Computed values

[r2SCAN+rVV10] alpha-cristobalite SiO2 (101) surface carrying 4.9 × 10¹⁴ single silanols/cm², band of the C-C stretch of CH bonded to two C and Hf (mixed with the bend of CH bonded to two C and Hf; the higher in wavenumber of 2 such; 4 modes per cell) at the reacting site after the step O-H* + HfCp2Cl2 → O-Hf(C5H5)2Cl* + HCl, 1.6 nm² surface cell (remark: the product may have lower forms): average length of the stretching bonds = 1.415 Å, Cartesian interatomic force constant along the bond = 29.2 eV/Å²
[binary-encounter-Bethe (BEB) theory on Hartree-Fock orbitals with an ωB97M-V threshold] gaseous InMe(NHMe), name: methyl(methylamido)indium (remark: this method missed its lab check): peak electron-impact total ionization cross section (TICS) = 12.7 Å²
[r2SCAN+rVV10] polar orthorhombic (Pca21) Hf0.5Zr0.5O2 with Ca on 6.25% of the cation sites and compensating vacancies on 3.12% of the O sites, (111) film, 0% biaxial strain, Hf15Zr15Ca2O62 SQS cell, homogeneous polarization switching via the tetragonal phase (remark: not checked against measurements; the tetragonal structure is distorted): transition-state energy for polarization switching, relative to the initial polar state = 47.2 meV per formula unit, energy difference between the reversed and initial states at fixed dopant positions = 40.8 meV per formula unit, switched charge density along c divided by two (Ps) = 43.6 μC cm⁻², spontaneous polarisation normal to the film surface, Ps,⊥ = 25.3 μC cm⁻²
[transition-state theory on r2SCAN+rVV10] amorphous phase of As2Se3, reaction Se-Se + H2O → Se-OH + H-Se of one molecule with one Se-Se bond, one 2.36 Å bond taken as representative, with the attacked Se bonded to 1 Se and 1 As and the leaving Se bonded to 1 Se and 1 As at an angle of 108° to the bond (remark: not checked against measurements; a learned potential made the glass; the highest of 2 saddles; no tunnelling or back reaction): log10 prefactor (s⁻¹, incl. ZPE term, 25 °C) = 14.0, log₁₀ of the elementary-step rate constant in s⁻¹ once the molecule has reached the bond, at 400 °C = -6.6, log₁₀ of the pseudo-first-order rate constant per bond in s⁻¹, in equilibrium with gas at 1 bar and 400 °C = -10.1, log10 prefactor (s⁻¹, incl. ZPE term, 400 °C) = 12.7, log₁₀ of the elementary-step rate constant in s⁻¹ once the molecule has reached the bond, at 900 °C = 1.2, log₁₀ of the pseudo-first-order rate constant per bond in s⁻¹, in equilibrium with gas at 1 bar and 900 °C = -3.1
[GGA-PBEsol] rutile SnO2, ruthenium diffusing interstitially, path: the lowest for long-range travel, charge +2 (remark: a change of spin could lower the barrier; not checked against measurements): barrier height for migration = 1.84 eV
[GGA-PBEsol] hydroxylated α-Al2O3(0001) (15.3 bridging OH/nm²), band of the O-H stretch of weakly hydrogen-bonded OH bonded to two Al (the 3rd highest in wavenumber of 3 such; one mode per cell) at the reacting site after the step Ru(dmbd)(CO)3 → Ru(dmbd)(CO)2* + CO (dmbd = 2,3-dimethylbutadiene), 1.4 nm² surface cell (remark: the product may have lower forms): average length of the stretching bonds = 0.979 Å
[PW6B95-D3(BJ)//ωB97X-D3(BJ)] gas-phase abstraction Cu(P(CH3)3)(acac) + O → Cu(P(CH2)(CH3)2)(acac) + OH, acac: acetylacetonate (remark: the same calculation in ωB97M-V missed its lab check on transition metals' reaction enthalpies): H(products) − H(reactants) at 298 K = -22.8 kJ/mol
[TASK on r2SCAN+rVV10 geometries] wurtzite Al0.67Sc0.33N(0001) thin-film capacitor with its top and bottom W(110) electrodes shorted together, 8 cation planes thick, ordered alloy with zigzag chains of the rarer cation, bcc W strained to fit the film, abrupt single-domain model, with 1/3 N removed for each outermost cation at its top interface, at the top electrode (remark: the same calculation in r2SCAN+rVV10 missed its lab check; includes any change in the interface's bonding): electron barrier with polarization pointing away from the electrode minus that with it pointing toward the electrode = -0.20 eV
[PBEsol ΔSCF on HSE06+D3(BJ) geometries] amorphous HfO2 on monolayer WSe2, O atom (bonded to 3 Hf at 1.98 to 2.18 Å; 5.1 Å from the defect's centre; 3.3 Å into the amorphous HfO2 from the interface) at a Se vacancy with added 2 F (charge -1; spin moment 1 μB; 1.3 Å into the monolayer WSe2 from the interface) in a stack (remark: atoms' shifts narrowly missed their lab check; one small model of the interface): initial-state component of the O 1s CLS vs. the same atom in the defect-free cell = -0.70 eV, contribution of final-state screening to the oxygen 1s XPS shift compared with the same atom without the defect = 0.06 eV
[transition-state theory on r2SCAN+rVV10 with PBEsol's prefactor] a single Mg adatom on Rh(110) (remark: this method missed its lab check on barriers; the slab's magnetism may be an artefact): adatom hop rate per path along the easy diffusion direction at 25 °C = 1.1e+09 s⁻¹, adatom hop rate per path along the easy diffusion direction at 100 °C = 5.4e+09 s⁻¹, adatom hop rate per path along the easy diffusion direction at 250 °C = 3.2e+10 s⁻¹, adatom hop rate per path along the easy diffusion direction at 400 °C = 8.6e+10 s⁻¹
[DD-r2SCAN] monoclinic ZrO2 (P21/c), silicon replacing zirconium neighboring silicon replacing zirconium, lowest formation energy configuration for each q (remark: not checked against measurements): V_rel (q = 0) = -6.7 Å³, strain derivative of the formation energy in charge state 0 under tensile biaxial strain in the (001) plane = 414 meV/%, formation energy change per unit tensile strain under [100] uniaxial stress, defect charge 0 = 120 meV/%
[r²SCAN] wurtzite GaN with Sr on 4.17% of the cation sites and Sn on 4.17% of the cation sites, stress-free, one quasi-random Ga44Sr2Sn2N48 cell, lowest unconstrained path found for polarization reversal in 48 formula units (remark: not checked against measurements): transition-state energy for polarization switching, relative to the initial polar state = 98.5 meV per formula unit